First-principles data

[r2SCAN] HfCuSiAs (P4/nmm): logarithmic mean energy of the phonons that couple in r2SCAN = 22.9 meV, product of λ and the phonons' mean square energy in r2SCAN = 153 meV²
[r2SCAN] HfNb2C3 (P-3m1, trigonal): logarithmic mean energy of the phonons that couple in r2SCAN = 28.4 meV, London penetration depth without defects in r2SCAN = 48 nm, coherence length without defects in r2SCAN = 80 nm, spread of the superconducting gap over the Fermi surface in r2SCAN = 19 %, product of λ and the phonons' mean square energy in r2SCAN = 1186 meV²
[r2SCAN] BaPd2Ga (Pmmn, orthorhombic): logarithmic mean energy of the phonons that couple in r2SCAN = 10.4 meV, product of λ and the phonons' mean square energy in r2SCAN = 43 meV²
[r2SCAN] Tb2SeS (R-3m, rhombohedral): logarithmic mean energy of the phonons that couple in r2SCAN = 11.8 meV, London penetration depth without defects in r2SCAN = 57 nm, coherence length without defects in r2SCAN = 2392 nm, product of λ and the phonons' mean square energy in r2SCAN = 102 meV²
[r2SCAN] NaCl-type GaTe: logarithmic mean energy of the phonons that couple in r2SCAN = 9.8 meV, London penetration depth without defects in r2SCAN = 34 nm, coherence length without defects in r2SCAN = 283 nm, spread of the superconducting gap over the Fermi surface in r2SCAN = 24 %, product of λ and the phonons' mean square energy in r2SCAN = 94 meV²
[r2SCAN] rock-salt YS (Fm-3m, cubic): logarithmic mean energy of the phonons that couple in r2SCAN = 14.6 meV, London penetration depth without defects in r2SCAN = 37 nm, coherence length without defects in r2SCAN = 164 nm, spread of the superconducting gap over the Fermi surface in r2SCAN = 62 %, product of λ and the phonons' mean square energy in r2SCAN = 235 meV²
[r2SCAN] Dy2Hg3 (P21/m): logarithmic mean energy of the phonons that couple in r2SCAN = 5.8 meV, London penetration depth without defects in r2SCAN = 95 nm, coherence length without defects in r2SCAN = 1396 nm, product of λ and the phonons' mean square energy in r2SCAN = 28 meV²
[r2SCAN] Ta2V3Si (P63/mmc): logarithmic mean energy of the phonons that couple in r2SCAN = 19.1 meV, London penetration depth without defects in r2SCAN = 77 nm, coherence length without defects in r2SCAN = 25 nm, spread of the superconducting gap over the Fermi surface in r2SCAN = 39 %, product of λ and the phonons' mean square energy in r2SCAN = 439 meV²
[r2SCAN] ThSbTe (P4/nmm, tetragonal): logarithmic mean energy of the phonons that couple in r2SCAN = 10.9 meV, London penetration depth without defects in r2SCAN = 56 nm, coherence length without defects in r2SCAN = 5319 nm, product of λ and the phonons' mean square energy in r2SCAN = 56 meV²
[r2SCAN] Sc2SeS (R-3m, rhombohedral): logarithmic mean energy of the phonons that couple in r2SCAN = 17.5 meV, London penetration depth without defects in r2SCAN = 63 nm, coherence length without defects in r2SCAN = 360 nm, spread of the superconducting gap over the Fermi surface in r2SCAN = 72 %, product of λ and the phonons' mean square energy in r2SCAN = 209 meV²
[r2SCAN] LiSc2O3 (Immm): logarithmic mean energy of the phonons that couple in r2SCAN = 37.0 meV, London penetration depth without defects in r2SCAN = 55 nm, coherence length without defects in r2SCAN = 503 nm, spread of the superconducting gap over the Fermi surface in r2SCAN = 128 %, product of λ and the phonons' mean square energy in r2SCAN = 711 meV²
[r2SCAN] CaY2Pd3Al3 (Amm2): logarithmic mean energy of the phonons that couple in r2SCAN = 12.8 meV, London penetration depth without defects in r2SCAN = 60 nm, coherence length without defects in r2SCAN = 727 nm, product of λ and the phonons' mean square energy in r2SCAN = 132 meV²
[r2SCAN] Pd4SnSb3 (Imm2, orthorhombic): logarithmic mean energy of the phonons that couple in r2SCAN = 9.0 meV, London penetration depth without defects in r2SCAN = 41 nm, coherence length without defects in r2SCAN = 1733 nm, product of λ and the phonons' mean square energy in r2SCAN = 62 meV²
[r2SCAN] CaZn2 (Imma): logarithmic mean energy of the phonons that couple in r2SCAN = 12.4 meV, London penetration depth without defects in r2SCAN = 50 nm, coherence length without defects in r2SCAN = 4624 nm, product of λ and the phonons' mean square energy in r2SCAN = 82 meV²
[r2SCAN] Ba2AuIn5 (Amm2, orthorhombic): logarithmic mean energy of the phonons that couple in r2SCAN = 6.8 meV, London penetration depth without defects in r2SCAN = 69 nm, coherence length without defects in r2SCAN = 1153 nm, product of λ and the phonons' mean square energy in r2SCAN = 38 meV², depairing current density without defects = 1.85 MA/cm²
[r2SCAN] ZrTi3N4 (R-3m): logarithmic mean energy of the phonons that couple in r2SCAN = 31.6 meV, London penetration depth without defects in r2SCAN = 37 nm, coherence length without defects in r2SCAN = 43 nm, spread of the superconducting gap over the Fermi surface in r2SCAN = 33 %, product of λ and the phonons' mean square energy in r2SCAN = 1223 meV²
[r2SCAN] NaPtGe3 (I4mm, tetragonal): logarithmic mean energy of the phonons that couple in r2SCAN = 8.7 meV, London penetration depth without defects in r2SCAN = 56 nm, coherence length without defects in r2SCAN = 94 nm, spread of the superconducting gap over the Fermi surface in r2SCAN = 24 %, product of λ and the phonons' mean square energy in r2SCAN = 153 meV²
[r2SCAN] Ca3Ir4Ge4 (I-43m, cubic): logarithmic mean energy of the phonons that couple in r2SCAN = 13.1 meV, London penetration depth without defects in r2SCAN = 123 nm, coherence length without defects in r2SCAN = 37 nm, spread of the superconducting gap over the Fermi surface in r2SCAN = 22 %, product of λ and the phonons' mean square energy in r2SCAN = 223 meV²
[r2SCAN] Hf4ZrC4 (C2/m, monoclinic): logarithmic mean energy of the phonons that couple in r2SCAN = 33.2 meV, product of λ and the phonons' mean square energy in r2SCAN = 598 meV²
[r2SCAN] Zr4Zn2O (P4/mmm): logarithmic mean energy of the phonons that couple in r2SCAN = 12.8 meV, London penetration depth without defects in r2SCAN = 72 nm, coherence length without defects in r2SCAN = 749 nm, product of λ and the phonons' mean square energy in r2SCAN = 160 meV², depairing current density without defects = 2.62 MA/cm²
[r2SCAN] NdAuGa3 (I4mm): logarithmic mean energy of the phonons that couple in r2SCAN = 9.9 meV, London penetration depth without defects in r2SCAN = 52 nm, coherence length without defects in r2SCAN = 7331 nm, product of λ and the phonons' mean square energy in r2SCAN = 65 meV²
[r2SCAN] 1H-CaAlSi (P-6m2): logarithmic mean energy of the phonons that couple in r2SCAN = 10.9 meV, London penetration depth without defects in r2SCAN = 62 nm, coherence length without defects in r2SCAN = 99 nm, spread of the superconducting gap over the Fermi surface in r2SCAN = 65 %, product of λ and the phonons' mean square energy in r2SCAN = 230 meV²
[r2SCAN] YHf2N3 (P-3m1, trigonal): logarithmic mean energy of the phonons that couple in r2SCAN = 29.1 meV, London penetration depth without defects in r2SCAN = 36 nm, coherence length without defects in r2SCAN = 183 nm, spread of the superconducting gap over the Fermi surface in r2SCAN = 42 %, product of λ and the phonons' mean square energy in r2SCAN = 971 meV²
[r2SCAN] HfZrN2 (P4/mmm): logarithmic mean energy of the phonons that couple in r2SCAN = 26.0 meV, London penetration depth without defects in r2SCAN = 30 nm, coherence length without defects in r2SCAN = 56 nm, spread of the superconducting gap over the Fermi surface in r2SCAN = 49 %, product of λ and the phonons' mean square energy in r2SCAN = 1212 meV²
[r2SCAN] Sc2Ni2Sn (P4/mbm, tetragonal): logarithmic mean energy of the phonons that couple in r2SCAN = 16.2 meV, London penetration depth without defects in r2SCAN = 54 nm, coherence length without defects in r2SCAN = 734 nm, product of λ and the phonons' mean square energy in r2SCAN = 162 meV²
[r2SCAN] MgSc2S3 (P-3m1, trigonal): logarithmic mean energy of the phonons that couple in r2SCAN = 18.1 meV, London penetration depth without defects in r2SCAN = 77 nm, coherence length without defects in r2SCAN = 138 nm, spread of the superconducting gap over the Fermi surface in r2SCAN = 99 %, product of λ and the phonons' mean square energy in r2SCAN = 268 meV²
[r2SCAN] IrGe (Pnma): logarithmic mean energy of the phonons that couple in r2SCAN = 9.5 meV, London penetration depth without defects in r2SCAN = 52 nm, coherence length without defects in r2SCAN = 98 nm, spread of the superconducting gap over the Fermi surface in r2SCAN = 65 %, product of λ and the phonons' mean square energy in r2SCAN = 162 meV²
[r2SCAN] Zr6AgIn (Pm-3, cubic): logarithmic mean energy of the phonons that couple in r2SCAN = 14.7 meV, London penetration depth without defects in r2SCAN = 73 nm, coherence length without defects in r2SCAN = 243 nm, spread of the superconducting gap over the Fermi surface in r2SCAN = 35 %, product of λ and the phonons' mean square energy in r2SCAN = 131 meV²
[r2SCAN] Al8BC5 (Cm): logarithmic mean energy of the phonons that couple in r2SCAN = 24.3 meV, product of λ and the phonons' mean square energy in r2SCAN = 635 meV²
[r2SCAN] rock-salt TaC (Fm-3m): logarithmic mean energy of the phonons that couple in r2SCAN = 19.7 meV, London penetration depth without defects in r2SCAN = 33 nm, coherence length without defects in r2SCAN = 58 nm, spread of the superconducting gap over the Fermi surface in r2SCAN = 26 %, product of λ and the phonons' mean square energy in r2SCAN = 1237 meV²
[r2SCAN] V2RuC (P63/mmc, hexagonal): logarithmic mean energy of the phonons that couple in r2SCAN = 20.0 meV, London penetration depth without defects in r2SCAN = 54 nm, coherence length without defects in r2SCAN = 54 nm, spread of the superconducting gap over the Fermi surface in r2SCAN = 62 %, product of λ and the phonons' mean square energy in r2SCAN = 530 meV²
[r2SCAN] HfZrMo4 (F-43m, cubic): logarithmic mean energy of the phonons that couple in r2SCAN = 18.7 meV, product of λ and the phonons' mean square energy in r2SCAN = 126 meV²